{"formula": "BiSbSe₃", "sg": "Pmn2₁, No. 31", "case": "atomically thin sheet, 1 layer", "xc": "HSE06+D3(BJ)", "remark": "doubtful", "hole effective mass mh* harmonically averaged over directions [m_0]": 0.531}
{"formula": "In4Sb3Se", "sg": "I-42m", "case": "Bi substituting for Sb (site 2 of 2), 1 in 12", "xc": "PBEsol", "D(E) averaged from about 0.4 eV below to about 0.4 eV above EF [states/eV per atom]": 0.296}
{"formula": "Y8CTe3S3", "sg": "R-3m", "case": "Se substituting for S, 1 in 6", "xc": "HSE06", "D(E) averaged from about 0.4 eV below to about 0.4 eV above EF [states/eV per atom]": 0.371}
{"formula": "intermetallic Fe₄CoPt₃", "sg": "I4/mmm, No. 139", "case": "(100) facet, 7.5 Å film", "xc": "r2SCAN", "average nearest-neighbor distance [Å]": 2.530, "extent of the slab's atomic coordinates along the surface normal [Å]": 6.095, "separation of the closest pair of atoms [Å]": 2.450}
{"formula": "intermetallic TiCoAl₄", "sg": "Amm2, No. 38", "case": "(010) facet, 9.8 Å film", "xc": "r2SCAN", "computed VBM–CBM gap [eV]": 0.00}
{"formula": "intermetallic Sc₄IrNi₂", "sg": "R-3m, No. 166", "case": "(0001) facet, 14.4 Å film", "xc": "LDA", "work function [eV]": 2.80}
{"formula": "yttrium palladium gallium germanide Y₂Pd₄Ga₃Ge", "sg": "P-4m2, No. 115", "case": "neutral Pd vacancy (site 3 of 3), 30-atom cell, from the pure elements", "xc": "BEEF-vdW", "remark": "doubtful: it includes the strain energy of another functional's geometry", "defect formation enthalpy ΔHf [eV]": 0.96}
{"formula": "InSb₅Te₉", "sg": "Cm, No. 8", "case": "atomically thin sheet, 1 layer", "xc": "rVV10", "computed VBM–CBM gap [eV]": 0.45}
{"formula": "intermetallic MoPd₉Ag₂", "sg": "P4/mmm, No. 123", "case": "neutral O interstitial, 24-atom cell", "xc": "r2SCAN", "maximum displacement of a host atom from its unrelaxed position [Å]": 0.111}
{"formula": "YMnGeO₅", "sg": "P-1, No. 2", "xc": "LDA", "maximum site-projected spin moment [μB]": 3.733}
{"formula": "intermetallic Zr₄Zn₂In₅", "sg": "P2/m, No. 10", "case": "neutral Zn interstitial, 33-atom cell", "xc": "optPBE-vdW", "D(E) averaged from about 0.4 eV below to about 0.4 eV above EF [states/eV per atom]": 0.412}
{"formula": "intermetallic W₆Ni₇", "sg": "R-3m, No. 166", "case": "(10-11) facet, 8.0 Å film", "xc": "PBEsol", "γ_surf [J/m2]": 3.31}
{"formula": "hafnium vanadium carbide Hf₂V₂C₃", "sg": "C2/m, No. 12", "case": "substitutional Y impurity at the Hf site, 1 in 10", "xc": "vdW-DF3-opt2", "D(E) averaged from about 0.4 eV below to about 0.4 eV above EF [states/eV per atom]": 0.414}
{"formula": "Fr₂TaSCl₅", "sg": "I4mm, No. 107", "case": "neutral Fr vacancy, 36-atom cell", "xc": "mTASK", "cell spin magnetic moment [μB]": 1, "maximum site-projected spin moment [μB]": 0.173}
{"formula": "ordered AlAs₀.₆₂₅Sb₀.₃₇₅", "sg": "P1, No. 1", "case": "substitutional Sn impurity at the Sb site (site 3 of 3), 1 in 6", "xc": "HSE06", "remark": "doubtful", "computed largest energy gap near the Fermi level [eV]": 0.832}
{"formula": "Ca2Cu2Ga", "sg": "Immm", "case": "(100) surface, 8.5 Å film", "xc": "r2SCAN", "γ_surf [J/m2]": 0.94}